DFT results

Q: What does transition-state theory on HSE06-D3(BJ)//r2SCAN+rVV10 give for the reaction O-H* + VOCl3 → O-VCl3(OH)* (addition across a double bond) on α-cristobalite SiO2(101) with 4.9 single silanols per nm² (1.63 nm² cell) (remark: not checked against measurements; a lower path may exist)?
A: The log10 of the rate constant of crossing the barrier in s⁻¹ (from the adsorbed state, 300 °C) is 3.0 and the log10 of the rate constant of crossing the barrier in s⁻¹ (from the adsorbed state, 400 °C) is 4.3.

Q: What does transition-state theory on rev-vdW-DF2//r2SCAN+rVV10 give for the reaction SbH* → Sb* + H* (decomposition of an adsorbed fragment; the group's H moves to a surface Ge atom that is bonded to its site) bridging neighbouring atoms of two dimers in one row (Ge and Ge) on otherwise clean Si(001)-2×1, with its top layer of Ge (2.36 nm² cell) (remark: r2SCAN+rVV10 missed its lab check on barriers; a state with two lone dangling bonds may have a lower, spin-polarized form)?
A: The log10 of the rate constant of crossing the barrier in s⁻¹ (400 °C) is 9.7, the log10 of the rate constant of crossing the barrier in s⁻¹ (600 °C) is 10.4, the log10 of the rate constant of crossing the barrier in s⁻¹ (800 °C) is 10.8 and the log10 of the rate constant of crossing the barrier in s⁻¹ (1000 °C) is 11.2.

Task: estimate the transition-state theory on ωB97M-V//r2SCAN+rVV10 result for the etch step *Al + *OH + HF(g) + H2O(g) → *Al-F + H2O(g) + H2O(g) (HF turning OH into H2O, with H2O as the proton's relay) on hydroxylated α-Al2O3(0001), with 15.3 bridging OH per nm² (1.37 nm² cell) (remark: not checked against measurements; a lower path may exist; a surface atom is also pulled from its site; the products lie above the transition state).
Answer: log10 of the rate constant of crossing the barrier in s⁻¹ (from the adsorbed state, 25 °C) -14.3, log10 of the rate constant of crossing the barrier in s⁻¹ (from the adsorbed state, 250 °C) -3.0 and log10 of the rate constant of crossing the barrier in s⁻¹ (from the adsorbed state, 600 °C) 3.0

Q: What does transition-state theory on rev-vdW-DF2//r2SCAN+rVV10 give for the reaction O-H* + InMe3 → O-InMe2* + CH4 (first ligand exchange) on β-Si3N4(0001) slab with 6.0 OH and 6.0 NH surface sites per nm² (in-plane supercell area of 1.50 nm²) (remark: r2SCAN+rVV10 missed its lab check on barriers)?
A: The log10 of the rate constant of crossing the barrier in s⁻¹ (from the adsorbed state, 300 °C) is 9.7 and the log10 of the rate constant of crossing the barrier in s⁻¹ (from the adsorbed state, 400 °C) is 10.3.

Task: estimate the transition-state theory on ωB97M-V//r2SCAN+rVV10 result for the reaction Ge-H* + ZrCp(NMe2)3 → Ge-NMe2* + ZrH(C5H5)(NMe2)2 (ligand's swap with surface hydrogen) on Ge(100)-2×1 with both atoms of every dimer capped by a single H (A = 1.28 nm² per surface cell) (remark: not checked against measurements; a lower path may exist; the products lie above the transition state; this method's largest rise lies between other states).
Answer: log10 of the rate constant of crossing the barrier in s⁻¹ (from the adsorbed state, 100 °C) -1.2, log10 of the rate constant of crossing the barrier in s⁻¹ (from the adsorbed state, 200 °C) 1.5, log10 of the rate constant of crossing the barrier in s⁻¹ (from the adsorbed state, 300 °C) 3.3 and log10 of the rate constant of crossing the barrier in s⁻¹ (from the adsorbed state, 400 °C) 4.6

Task: estimate the transition-state theory on r2SCAN+rVV10 result for the reaction Si-H* + Pt(acac)2 → Si-Pt(acac)* + Hacac (ligand exchange on a hydrogen-ended surface) on H/Si(100)-(2×1) with one H at each end of every dimer (in-plane supercell area of 1.18 nm²) (remark: not checked against measurements; a higher saddle may lie on the way; crowded by its periodic images).
Answer: log10 of the rate constant of crossing the barrier in s⁻¹ (from the adsorbed state, 100 °C) -1.8, log10 of the rate constant of crossing the barrier in s⁻¹ (from the adsorbed state, 200 °C) 1.3, log10 of the rate constant of crossing the barrier in s⁻¹ (from the adsorbed state, 300 °C) 3.3 and log10 of the rate constant of crossing the barrier in s⁻¹ (from the adsorbed state, 400 °C) 4.7

Q: What does transition-state theory on RPBE//r2SCAN+rVV10 give for the reaction Ga(C2H5)2* → GaC2H5* + H* + C2H4(g) (β-hydride elimination; the group's β H atom goes to a surface As atom that is two bonds from its site) at a threefold atom at the trench's edge and the dimer atom that it bears (Ga-H and As-Ga(C2H5)2) on otherwise clean GaAs(001)-β2(2×4) (2.55 nm² cell) (remark: not checked against measurements)?
A: The log10 of the rate constant of crossing the barrier in s⁻¹ (from the start of the path, 400 °C) is -2.6, the log10 of the rate constant of crossing the barrier in s⁻¹ (from the start of the path, 550 °C) is 0.2 and the log10 of the rate constant of crossing the barrier in s⁻¹ (from the start of the path, 700 °C) is 2.2.

Task: estimate the transition-state theory on ωB97M-V//r2SCAN+rVV10 result for the ligand transfer F* + GaCl3 → Cl* + GaFCl2, which hands Cl to a top Zr atom (originally bonded to 6 F) on (100) surface of β-ZrF4 (surface area of 1.54 nm² per cell) (remark: r2SCAN+rVV10 missed its lab check on barriers; a higher saddle may lie on the way; the products lie above the transition state).
Answer: log10 of the rate constant of crossing the barrier in s⁻¹ (from the adsorbed state, 150 °C) 6.3, log10 of the rate constant of crossing the barrier in s⁻¹ (from the adsorbed state, 250 °C) 7.4 and log10 of the rate constant of crossing the barrier in s⁻¹ (from the adsorbed state, 350 °C) 8.1